We ran r2SCAN + transition-state theory with a kT/h prefactor on a near-interface Ga dangling bond backed by three As, Al<sub>2</sub>O<sub>3</sub> on In<sub>0.5</sub>Ga<sub>0.5</sub>As(110) (1.2 Å into the In0.5Ga0.5As from interface 1, the upper (110) face of In0.5Ga0.5As against Al2O3, total charge 0, reaction: Ga-H → bare Ga + H in a nearby bond) (remark: one path at one site in one model; the bonds that change differ from those named; an end point may not be fully relaxed; the path dips below its end; not checked against measurements) and found that its log10 k<sub>r</sub> (s⁻¹, ZPE-corrected, T = 125 °C) is 9.6 and its log10 k<sub>r</sub> (s⁻¹, ZPE-corrected, T = 400 °C) is 11.2.
When a germanium dangling bond back-bonded to three oxygen atoms near the interface of GeO<sub>2</sub> with Ge(001) (3.7 Å into the amorphous GeO2 from interface 2, total charge 0, reaction: Ge-H + NH3 → Ge-NH2 + H2) is calculated with RPBE + transition-state theory with a kT/h prefactor (remark: one path at one site in one model; the bonds that change differ from those named; more than one step, with one saddle converged; the products have a lower arrangement; not checked against measurements), the log10 k<sub>r</sub> (s⁻¹, ZPE-corrected, T = 125 °C) is -2.4 and the log10 k<sub>r</sub> (s⁻¹, ZPE-corrected, T = 400 °C) is 4.1.
When an In DB (neighbors: 2 P, 1 O) near the Al<sub>2</sub>O<sub>3</sub>/InP(001) interface (In-terminated InP) (0.4 Å into the InP from interface 2, the lower cation-terminated (001) face of InP against Al2O3, total charge 0, reaction: In-H → H in one of that atom's back bonds) is calculated with HISS + transition-state theory with a kT/h prefactor (remark: one path at one site in one model; the bonds that change differ from those named; the products have a lower arrangement; not checked against measurements), the log10 k<sub>r</sub> (s⁻¹, ZPE-corrected, T = 125 °C) is 3.3 and the log10 k<sub>r</sub> (s⁻¹, ZPE-corrected, T = 400 °C) is 7.5.
We ran HSE06 + transition-state theory with a kT/h prefactor on V_O near the orthorhombic Hf<sub>0.5</sub>Zr<sub>0.5</sub>O<sub>2</sub>(100)/amorphous SiO<sub>2</sub> interface (1.8 Å into the amorphous SiO2 from interface 1, total charge 0, reaction: Si-Si + HF → Si-F + H-Si) (remark: one path at one site in one model; an end point may not be fully relaxed; may include a change elsewhere in the stack; the path dips below its end; the products have a lower arrangement; not checked against measurements) and found that its log10 k<sub>r</sub> (s⁻¹, ZPE-corrected, T = 125 °C) is -9.0 and its log10 k<sub>r</sub> (s⁻¹, ZPE-corrected, T = 400 °C) is 0.2.
We ran HISS + transition-state theory with a kT/h prefactor on an O vacancy near the SiO<sub>2</sub>/Si<sub>0.75</sub>Ge<sub>0.25</sub>(001) interface, with Si<sub>0.75</sub>Ge<sub>0.25</sub> strained to Si (2.0 Å into the amorphous SiO2 from interface 1, total charge +1, reaction: among the atoms of Si-H-Si, a step that breaks Si-H and forms Si-Si and O-H) (remark: one path at one site in one model; a more direct path may be much lower; the products have a lower arrangement; not checked against measurements) and found that its log10 k<sub>r</sub> (s⁻¹, ZPE-corrected, T = 125 °C) is -8.9 and its log10 k<sub>r</sub> (s⁻¹, ZPE-corrected, T = 400 °C) is 0.3.
When a Si dangling bond (backed by two Si and one Ge, a centre of the Pb family) near the interface of SiO<sub>2</sub> on biaxially strained Si<sub>0.5</sub>Ge<sub>0.5</sub>(001) (in-plane lattice constant of Si) (0.9 Å into the Si0.5Ge0.5 from interface 1, total charge 0, reaction: Si• + H2O → Si-OH + H) is calculated with HISS + transition-state theory with a kT/h prefactor (remark: one path at one site in one model; the bonds that change differ from those named; the released atom ends up bonded, not free; may include a change elsewhere in the stack; not checked against measurements), the log10 k<sub>r</sub> (s⁻¹, ZPE-corrected, T = 125 °C) is -2.8 and the log10 k<sub>r</sub> (s⁻¹, ZPE-corrected, T = 400 °C) is 3.9.
When a silicon dangling bond back-bonded to three carbon atoms near the interface of SiO<sub>2</sub> with the (1-100) face of 4H-SiC (0.2 Å into the 4H-SiC from interface 1, total charge 0, reaction: Si• + H2O → Si-OH + H) is calculated with HSE06 + transition-state theory with a kT/h prefactor (remark: one path at one site in one model; the products have a lower arrangement; not checked against measurements), the log10 k<sub>r</sub> (s⁻¹, ZPE-corrected, T = 125 °C) is 4.9 and the log10 k<sub>r</sub> (s⁻¹, ZPE-corrected, T = 400 °C) is 8.4.